Simulation summary

When β-SrAl2O4 (space group P6_3) is calculated with r2SCAN with spin–orbit coupling, the magnitude of the valence-band spin splitting is 0.00 meV and the conduction band spin-splitting energy is 0.00 meV.
When C8H8N18O8 (space group P-1) is calculated with r2SCAN with spin–orbit coupling, the magnitude of the valence-band spin splitting is 0.00 meV, the VB spin-splitting coefficient α is 0.00 eV Å, the conduction band spin-splitting energy is 0.00 meV and the spin-splitting coefficient αCB is 0.00 eV Å.
We ran r2SCAN with spin–orbit coupling on Ba2 Ga1 La1 Te5 (space group P-1) and found that its magnitude of the valence-band spin splitting is 0.00 meV, its VB spin-splitting coefficient α is 0.00 eV Å, its conduction band spin-splitting energy is 0.00 meV and its spin-splitting coefficient αCB is 0.00 eV Å.
When Nb1 S1 Se3 Tl3 (space group R3m) is calculated with r2SCAN with spin–orbit coupling, the magnitude of the valence-band spin splitting is 12 meV, the VB spin-splitting coefficient α is 0.32 eV Å, the conduction band spin-splitting energy is 30 meV and the spin-splitting coefficient αCB is 0.32 eV Å.
We ran r2SCAN with spin–orbit coupling on Ag5 F2 O4 V1 (space group Amm2) and found that its magnitude of the valence-band spin splitting is 16 meV, its VB spin-splitting coefficient α is 0.22 eV Å, its conduction band spin-splitting energy is 0.00 meV and its spin-splitting coefficient αCB is 0.05 eV Å.
We ran r2SCAN with spin–orbit coupling on Ag1 Pa1 S4 Sr1 (space group Imma) and found that its magnitude of the valence-band spin splitting is 0.00 meV, its VB spin-splitting coefficient α is 0.00 eV Å, its conduction band spin-splitting energy is 0.00 meV and its spin-splitting coefficient αCB is 0.00 eV Å.
We ran r2SCAN with spin–orbit coupling on Cl6 K5 Rb1 (space group C2/m) and found that its magnitude of the valence-band spin splitting is 0.00 meV, its VB spin-splitting coefficient α is 0.00 eV Å, its conduction band spin-splitting energy is 0.00 meV and its spin-splitting coefficient αCB is 0.00 eV Å.
When C5H5NO5S (space group P2_12_12_1) is calculated with r2SCAN with spin–orbit coupling, the magnitude of the valence-band spin splitting is 0.00 meV and the conduction band spin-splitting energy is 0.00 meV.
When La2AgCuO2S2 (space group P-4m2) is calculated with r2SCAN with spin–orbit coupling, the magnitude of the valence-band spin splitting is 0.00 meV and the conduction band spin-splitting energy is 0.00 meV.
When C9H14O2 (space group P2_1) is calculated with r2SCAN with spin–orbit coupling, the magnitude of the valence-band spin splitting is 0.00 meV and the conduction band spin-splitting energy is 0.00 meV.
When Ag1 Cl4 Li3 (space group Pmn2_1) is calculated with r2SCAN with spin–orbit coupling, the magnitude of the valence-band spin splitting is 37 meV and the conduction band spin-splitting energy is 0.00 meV.
We ran r2SCAN with spin–orbit coupling on C2H6N6O2 (space group Cc) and found that its magnitude of the valence-band spin splitting is 0.00 meV and its conduction band spin-splitting energy is 0.00 meV.
When Al1 Se3 Y1 (space group Pm) is calculated with r2SCAN with spin–orbit coupling, the magnitude of the valence-band spin splitting is 32 meV, the conduction band spin-splitting energy is 0.00 meV and the spin-splitting coefficient αCB is 0.09 eV Å.
When Cl6 Cs3 K2 Rb1 (space group C2/m) is calculated with r2SCAN with spin–orbit coupling, the magnitude of the valence-band spin splitting is 0.00 meV, the VB spin-splitting coefficient α is 0.00 eV Å, the conduction band spin-splitting energy is 0.00 meV and the spin-splitting coefficient αCB is 0.00 eV Å.
When AgBiOS (space group Pcca) is calculated with r2SCAN with spin–orbit coupling, the magnitude of the valence-band spin splitting is 0.00 meV, the VB spin-splitting coefficient α is 0.00 eV Å, the conduction band spin-splitting energy is 0.00 meV and the spin-splitting coefficient αCB is 0.00 eV Å.
We ran r2SCAN with spin–orbit coupling on F4 Pt1 (space group Cmce) and found that its magnitude of the valence-band spin splitting is 0.00 meV, its VB spin-splitting coefficient α is 0.00 eV Å, its conduction band spin-splitting energy is 0.00 meV and its spin-splitting coefficient αCB is 0.00 eV Å.
We ran r2SCAN with spin–orbit coupling on NaCd2ScCl8 (space group P2/m) and found that its magnitude of the valence-band spin splitting is 0.00 meV, its VB spin-splitting coefficient α is 0.00 eV Å, its conduction band spin-splitting energy is 0.00 meV and its spin-splitting coefficient αCB is 0.00 eV Å.
When C14H12N2O4 (space group P-1) is calculated with r2SCAN with spin–orbit coupling, the magnitude of the valence-band spin splitting is 0.00 meV, the VB spin-splitting coefficient α is 0.00 eV Å, the conduction band spin-splitting energy is 0.00 meV and the spin-splitting coefficient αCB is 0.00 eV Å.
We ran r2SCAN with spin–orbit coupling on Ge3 P3 Rb1 (space group Pmc2_1) and found that its magnitude of the valence-band spin splitting is 0.00 meV and its conduction band spin-splitting energy is 0.00 meV.
When Be2 F8 In3 Na1 (space group P-3m1) is calculated with r2SCAN with spin–orbit coupling, the magnitude of the valence-band spin splitting is 0.00 meV, the VB spin-splitting coefficient α is 0.00 eV Å, the conduction band spin-splitting energy is 0.00 meV and the spin-splitting coefficient αCB is 0.00 eV Å.
When Bi1 Cd1 O5 V1 (space group Pna2_1) is calculated with r2SCAN with spin–orbit coupling, the magnitude of the valence-band spin splitting is 3 meV, the conduction band spin-splitting energy is 32 meV and the spin-splitting coefficient αCB is 0.35 eV Å.
When Ag1 Br6 Cs2 Y1 (space group Fm-3m) is calculated with r2SCAN with spin–orbit coupling, the magnitude of the valence-band spin splitting is 0.00 meV, the VB spin-splitting coefficient α is 0.00 eV Å, the conduction band spin-splitting energy is 0.00 meV and the spin-splitting coefficient αCB is 0.00 eV Å.
When Br1 F2 In1 Pb1 (space group P2_1/m) is calculated with r2SCAN with spin–orbit coupling, the magnitude of the valence-band spin splitting is 0.00 meV, the VB spin-splitting coefficient α is 0.00 eV Å, the conduction band spin-splitting energy is 0.00 meV and the spin-splitting coefficient αCB is 0.00 eV Å.
We ran r2SCAN with spin–orbit coupling on C8H21O4PS (space group P-1) and found that its magnitude of the valence-band spin splitting is 0.00 meV, its VB spin-splitting coefficient α is 0.00 eV Å, its conduction band spin-splitting energy is 0.00 meV and its spin-splitting coefficient αCB is 0.00 eV Å.
We ran r2SCAN with spin–orbit coupling on C14H30N2O14 (space group P-1) and found that its magnitude of the valence-band spin splitting is 0.00 meV, its VB spin-splitting coefficient α is 0.00 eV Å, its conduction band spin-splitting energy is 0.00 meV and its spin-splitting coefficient αCB is 0.00 eV Å.
When O13 Re2 S2 (space group Pbcm) is calculated with r2SCAN with spin–orbit coupling, the magnitude of the valence-band spin splitting is 0.00 meV, the VB spin-splitting coefficient α is 0.00 eV Å, the conduction band spin-splitting energy is 0.00 meV and the spin-splitting coefficient αCB is 0.00 eV Å.
We ran r2SCAN with spin–orbit coupling on Ba1 H6 N3 Rb1 (space group C2/c) and found that its magnitude of the valence-band spin splitting is 0.00 meV, its VB spin-splitting coefficient α is 0.00 eV Å, its conduction band spin-splitting energy is 0.00 meV and its spin-splitting coefficient αCB is 0.00 eV Å.
When Ruddlesden–Popper Ba3Zr2O7 is calculated with r2SCAN with spin–orbit coupling, the magnitude of the valence-band spin splitting is 0.00 meV, the VB spin-splitting coefficient α is 0.00 eV Å, the conduction band spin-splitting energy is 0.00 meV and the spin-splitting coefficient αCB is 0.00 eV Å.
We ran r2SCAN with spin–orbit coupling on K1 N1 O3 Si2 (space group P6_322) and found that its magnitude of the valence-band spin splitting is 9 meV and its conduction band spin-splitting energy is 0.00 meV.
When CsRb3Ag2P2 (space group Pm) is calculated with r2SCAN with spin–orbit coupling, the magnitude of the valence-band spin splitting is 0.00 meV, the conduction band spin-splitting energy is 0.00 meV and the spin-splitting coefficient αCB is 0.11 eV Å.
When Ba1 Cr1 O4 (space group I4_1/a) is calculated with r2SCAN with spin–orbit coupling, the magnitude of the valence-band spin splitting is 0.00 meV, the VB spin-splitting coefficient α is 0.00 eV Å, the conduction band spin-splitting energy is 0.00 meV and the spin-splitting coefficient αCB is 0.00 eV Å.
We ran r2SCAN with spin–orbit coupling on As2 Ba1 Se6 Te2 (space group P-1) and found that its magnitude of the valence-band spin splitting is 0.00 meV, its VB spin-splitting coefficient α is 0.00 eV Å, its conduction band spin-splitting energy is 0.00 meV and its spin-splitting coefficient αCB is 0.00 eV Å.